Simulation summary

Compound, Symmetry, Case, Functional, Remark, Result, measured
ThSi2-type YSi2, -, uniaxial [100] strain of +1.5%, HISS, -, calculated band gap 0.00 eV, "unstrained YSi2 (phase not stated): band gap 0 eV (metallic, no gap)"
Sc4O, "Pm-3m, no. 221", -, MACE-MPA-0 (machine-learned potential), -, cell volume per atom 19.0 Å^3/atom, -
Ta3Sn, Cmcm, -, r²SCAN, -, ρ_calc 14.67 g cm⁻³; average nearest-neighbor distance ⟨dNN⟩ 2.803 Å; lattice parameter a 5.794 Å; cell length b 10.56 Å; lattice parameter c 4.897 Å; avg. NN distance at the Ta site (12 neighbors) 2.977 Å, -
Ir2CuNi, I-4m2, -, HSE06, without LO-TO splitting, highest-frequency Γ mode without LO–TO splitting 247 cm⁻¹, -
Ti2Si2TeSe, "P4mm, no. 99", -, sX-LDA, -, DOS near EF (about ±0.2 eV) 0.141 states/eV per atom, -
Sc2Zn, "I4/mmm, no. 139", -, PBEsol, -, electrical resistivity at 300 K 81.6 μΩ·cm, -
Zn2SnTe4, "I-4, no. 82", -, LDA, -, formation energy -0.26 eV/atom, -
CoNi7, "Fm-3m, no. 225", -, PBEsol, -, cell volume per atom 10.4 Å^3/atom, -
NaLiZn2I6, Cm, -, PBEsol, -, min. optical phonon freq. at Γ (imag. as negative) 19.05 cm⁻¹; average ε∞ 4.326; directionally averaged long-wavelength refractive index 2.080, -
Nb2Ti2GeSi, "P4mm, no. 99", -, PBEsol, -, formation energy -0.62 eV/atom, -
Ba3Lu2O7, "I4/mmm, no. 139", under 3 GPa pressure, r²SCAN+SOC, -, calculated band gap 0.00 eV, -
MgCu2In2S5, Cm, "+4.5% biaxial strain in the (010) plane, other dimensions held", r²SCAN+D4, doubtful: the gap is so narrow that the bands may be crossed or inverted, calculated lowest direct band-gap energy E_dir 0.107 eV, -